Calculated properties

With GGA-PBEsol, we obtain for YScGa in P4/nmm, tetragonal a bulk modulus of 66 GPa. With DFT-LDA, we obtain for In2Te3 in R-3c, rhombohedral (remark: doubtful: it includes the strain energy of another functional's geometry) a formation energy of -0.2 eV/atom. In the lab, In2Te3 (β, F-43m) shows a formation enthalpy of -199 kJ/mol. Calculations on an Al-on-Ga substitution (Al_{Ga}) in In2Ga2P3As in Fmm2, orthorhombic (1 of 8 replaced) with r²SCAN yield a substitution energy of -0.5 eV. With PBEsol+D3(BJ), we obtain for a neutral As self-interstitial (As_{i}) in InAl5As6 in C2, monoclinic (supercell size: 48 atoms) (remark: doubtful: the moment doesn't fit the electron count, so bands are partly filled on this k-mesh) a net spin moment of the cell of 0.687 μB and a largest spin moment on one atom of 0.101 μB.